First-principles data

Calculations on the (211) surface of Y5Ir3 (space group P4/ncc) with r2SCAN yield an E_vac − E_F of 3.06 eV.
With r2SCAN, we obtain for the (311) surface of LuScRu2 (space group Fm-3m) an E_vac − E_F of 3.37 eV.
With r2SCAN, we obtain for the (102) surface of Ca2Au3As (space group Fmmm) an E_vac − E_F of 3.77 eV.
With RPBE, we obtain for the (01-12) surface of Pt2Au (space group P-3m1) an E_vac − E_F of 5.19 eV.
With r2SCAN, we obtain for the (111) surface of B2 cobalt monoaluminide (space group Pm-3m) an E_vac − E_F of 4.43 eV.
With r2SCAN, we obtain for the (116) surface of Pd5Au2Ga (space group I4/mmm) an E_vac − E_F of 4.99 eV.
With r2SCAN, we obtain for the (31-2) surface of Sc4HfN5 (space group C2/m) an E_vac − E_F of 2.31 eV.
With r2SCAN+D4, we obtain for the (001) surface of SbTeSe4 (space group P2/m) an E_vac − E_F of 5.37 eV.
Calculations on the (100) surface of Mg4In2N (space group I4_1/amd) with r2SCAN yield an E_vac − E_F of 3.78 eV.
With r2SCAN, we obtain for the (111) surface of Sr13Ir2 (space group P-1) an E_vac − E_F of 2.48 eV.
With r2SCAN, we obtain for the (311) surface of Sc2OsIr (space group Fm-3m) an E_vac − E_F of 3.52 eV.
With PBEsol, we obtain for the (041) surface of YSn2 (space group Cmcm) an E_vac − E_F of 4.24 eV.